Computed values

tetragonal AgAuBaGe$_{2}$ (I$\bar{4}$m2), neutral gold vacancy defect (VAu), calculated in a cell of 25 atoms
functional: DFT-PBEsol
near-Fermi-level density of states (DOS, window half-width ≈ 0.4 eV): 0.395 states/eV per atom

triclinic PdTe$_{4}$ (P$\bar{1}$), neutral hydrogen interstitial (H$_{i}$), 30-atom supercell, Pd-rich conditions
functional: OFR2
remark: doubtful: it includes the strain energy of another functional's geometry
E$_{f}$: 0.33 eV

(10$\bar{1}$0) hexagonal Co$_{5}$W surface (P$\bar{6}$2m), 11.3-Å-thick slab
functional: DFT-r2SCAN
near-Fermi-level density of states (DOS, window half-width ≈ 0.2 eV): 0.990 states/eV per atom
near-E$_{F}$ spin polarization: -31.82 %
largest local spin magnetic moment μ$_{spin}$: 1.862 μ_B

MgTe (R-3m), sheet, 1 layer
functional: DFT (LDA)
formation enthalpy: -0.74 eV/atom

(0001) hexagonal Co$_{3}$La$_{3}$Sb surface (P6$_{3}$/m), 10.6-Å-thick slab
functional: DFT-HSE06
total magnetic moment per atom: 0.48 μ_B/atom

Ag$_{3}$Sn, film with its surfaces parallel to the (100) planes, ~9 Å slab cut parallel to {11-20} of the hexagonal parent structure, with Au occupying the outermost Ag sites
functional: DFT-PBEsol
mean nearest-neighbour distance: 2.766 Å
thickness between the outermost atoms: 8.030 Å
distance from a substituent to the closest unsubstituted atom of the slab: 2.641 Å

SrPdF6 (R-3m), (11-20) surface, 14.5 Å film
functional: HISS
calculated energy gap: 5.20 eV

(110) tetragonal CaZn$_{5}$Zr$_{4}$ surface (P4/mmm), 9.5-Å-thick slab
functional: vdW-DF-C09
vacuum work function: 3.25 eV

(100) tetragonal InScZr surface (I4mm), 6.6-Å-thick slab
functional: DFT-r2SCAN
near-Fermi-level density of states (DOS, window half-width ≈ 0.2 eV): 1.292 states/eV per atom

tetragonal BCPdY (P4/nmm), neutral boron on the carbon site (BC), 32 atoms per supercell, pure elements as reference
functional: DFT-PBEsol
E$_{f}$: 1.20 eV

(11$\bar{2}$0) hexagonal Ga$_{4}$MgYb surface (P$\bar{6}$m2), 10.9-Å-thick slab
functional: HSE12s
vacuum work function: 3.98 eV

rhombohedral Ba$_{8}$CuPd$_{3}$ (R$\bar{3}$m), nickel-on-palladium substitution (NiPd), 1 in every 6 substituted
functional: r2SCAN+rVV10
near-Fermi-level density of states (DOS, window half-width ≈ 0.4 eV): 0.769 states/eV per atom

cubic Ag$_{3}$NaTe$_{4}$Ti (P$\bar{4}$3m), manganese-on-silver substitution (MnAg), 1 in every 12 substituted
functional: AM05
remark: doubtful: it includes the strain energy of another functional's geometry
substitution energy: 0.82 eV

tetragonal Cu$_{3}$Ni (P4/mmm)
functional: DFT-r2SCAN
cell parameter a: 2.509 Å
cell length c: 7.074 Å

trigonal BiCl$_{6}$MgRb (P312), neutral argon interstitial (Ar$_{i}$), 27 atoms per supercell, pure elements as reference
functional: PET-OMat-S (machine-learned potential)
E$_{f}$: 0.73 eV

tetragonal In$_{5}$MgNi (P4/mmm), neutral indium vacancy defect (VIn) (11-fold site), calculated in a cell of 28 atoms
functional: DFT-r2SCAN
near-Fermi-level density of states (DOS, window half-width ≈ 0.4 eV): 0.415 states/eV per atom

rhombohedral GaHgSbTe (R3m)
functional: DFT-r2SCAN
cell parameter a: 4.453 Å
cell length c: 22.31 Å

trigonal PtS$_{8}$Sn$_{2}$Ti (P$\bar{3}$m1), iodine-on-sulfur substitution (IS) (site 2 of 4), 1 in every 24 substituted
functional: TASK
calculated widest band gap in the vicinity of the Fermi level: 0.950 eV
calculated HOMO-LUMO gap: 0.000 eV

orthorhombic LaMg$_{2}$Y$_{2}$ (Cmcm)
functional: vdW-DF-C09
near-Fermi-level density of states (DOS, window half-width ≈ 0.2 eV): 1.207 states/eV per atom

rhombohedral Au$_{6}$SnZn$_{8}$ (R$\bar{3}$)
functional: DFT-r2SCAN
near-Fermi-level density of states (DOS, window half-width ≈ 0.4 eV): 0.240 states/eV per atom

trigonal C$_{2}$N$_{3}$Ta$_{4}$W (P3m1), neutral nitrogen vacancy defect (VN) (site 1 of 3), calculated in a cell of 40 atoms
functional: BEEF-vdW
near-Fermi-level density of states (DOS, window half-width ≈ 0.4 eV): 0.292 states/eV per atom

cubic Cr$_{4}$TaTi (F$\bar{4}$3m), manganese-on-titanium substitution (MnTi), 1 in every 4 substituted
functional: r2SCAN+rVV10
substitution energy: 1.00 eV

Sm2Fe2O3Se2 (I4/mmm)
functional: DFT-HSE06
total magnetic moment per atom: 2.00 μ_B/atom

hexagonal AsB$_{2}$Nb$_{4}$Sn (P$\bar{6}$m2)
functional: PBEsol+DMFT
maximum long-time d-shell magnetic moment in the paramagnetic phase: 0.056 μ_B
maximum equal-time d-shell moment: 1.706 μ_B

(110) tetragonal Hf$_{5}$Ru$_{4}$V surface (P4/mmm), 4.5-Å-thick slab
functional: DFT-HSE06
remark: not the ground state; doubtful: it includes the strain energy of another functional's geometry
E$_{surf}$: 2.25 J m⁻²

monoclinic AlI$_{4}$Tl (P2$_{1}$/c), neutral iodine vacancy defect (VI) (site 2 of 4), calculated in a cell of 24 atoms
functional: DFT (LDA)
calculated HOMO-LUMO gap: 0.754 eV

IrGe4 (Ccce)
functional: PET-MAD-S 1.6 (machine-learned potential)
remark: doubtful: it relaxed to a cell whose proportions differ from the given one's by over 8%
lowest optical-branch frequency at the BZ center (negative for an imaginary mode): 89.69 1/cm

YScSb2 (P-3m1), (11-20) surface, 12.6 Å film
functional: MVS
near-Fermi-level density of states (DOS, window half-width ≈ 0.2 eV): 0.109 states/eV per atom

rhombohedral NbS$_{6}$Sn$_{2}$ (R$\bar{3}$), neutral lithium interstitial (Li$_{i}$), calculated in a cell of 36 atoms
functional: vdW-DF
near-Fermi-level density of states (DOS, window half-width ≈ 0.4 eV): 0.251 states/eV per atom

cubic Co$_{3}$Si (Fm$\bar{3}$m), neutral silicon on the cobalt site (SiCo) (next to 4 Co and 4 Si), calculated in a cell of 32 atoms
functional: DFT-PBEsol
mean radial displacement of the defect's first coordination shell (positive outward): -0.059 Å
largest atomic shift in the host crystal: 0.199 Å

tetragonal HfTa$_{3}$ (P4/mmm)
functional: RPA@r2SCAN
mixing energy relative to Ta and Hf in the Im$\bar{3}$m structure: 61.46 meV per atom

monoclinic PtSe$_{8}$Sn$_{2}$Ta (Pm)
functional: r2SCAN+D3(BJ)
cell parameter a: 8.842 Å
b: 3.705 Å
cell length c: 9.113 Å
density: 6.949 g/cm3
mean nearest-neighbour distance: 2.584 Å
cell angle beta (conventional cell): 94.74 deg